First-principles data

DFT (r2SCAN) run on AlLu3O6 in No. 148 finished: magnetic moment = 0.00 μB/atom
hybrid DFT (HSE06) run on iron mononitride (FeN) in No. 216 finished: magnetic moment = 0.00 μB/atom
r2SCAN+rVV10 run on Rb3CuS2 in R-3c finished: magnetic moment = 0.00 μB/atom
DFT (r2SCAN) run on Cd3Ga4MoO12 in No. 206 finished: magnetic moment = 0.00 μB/atom
r2SCAN+rVV10 run on CsLa3O2N2 in Cm finished: magnetic moment = 0.00 μB/atom
DFT (r2SCAN) run on CsFeO2 in No. 122 finished: magnetic moment = 0.00 μB/atom
r2SCAN+rVV10 run on Bi3Ca3La in No. 161 finished: magnetic moment = 0.00 μB/atom
DFT (PBEsol) run on CoNiScSi2 in No. 119 (remark: the magnetic order is undecided) finished: magnetic moment = 0.00 μB/atom
DFT (r2SCAN) run on CMg2Ti2 in No. 164 finished: magnetic moment = 0.00 μB/atom
DFT (PBE) run on Al4LuPd4 in No. 123 finished: magnetic moment = 0.00 μB/atom
r2SCAN+D4 run on F4SW in No. 107 finished: magnetic moment = 0.00 μB/atom
DFT (PBEsol) run on C15 Al2Ca in No. 227 finished: magnetic moment = 0.00 μB/atom
r2SCAN+rVV10 run on MoS4Ta in No. 156 finished: magnetic moment = 0.00 μB/atom
DFT (r2SCAN) run on TiH3 in Fm-3m finished: magnetic moment = 0.14 μB/atom
DFT (r2SCAN) run on Ag3NbSbO2(PO4)3 in Cc finished: magnetic moment = 0.00 μB/atom
r2SCAN+rVV10 run on LiN6Na in No. 2 finished: magnetic moment = 0.00 μB/atom
DFT (r2SCAN) run on barium aluminum sulfide (BaAl2S4) in No. 66 finished: magnetic moment = 0.00 μB/atom
DFT (PBE) run on CaCrC2 in P63/mmc finished: magnetic moment = 0.00 μB/atom
r2SCAN+rVV10 run on BrSZr in No. 59 finished: magnetic moment = 0.00 μB/atom
DFT (r2SCAN) run on AsCaH2Ni in No. 71 finished: magnetic moment = 0.00 μB/atom
r2SCAN+rVV10 run on Ba2O3Pb in No. 2 finished: magnetic moment = 0.00 μB/atom
r2SCAN+rVV10 run on InLi2Sn in No. 123 finished: magnetic moment = 0.00 μB/atom
DFT (r2SCAN) run on N3ScTi2 in No. 139 finished: magnetic moment = 0.00 μB/atom
DFT (r2SCAN) run on Ga3Pt2 in No. 164 finished: magnetic moment = 0.00 μB/atom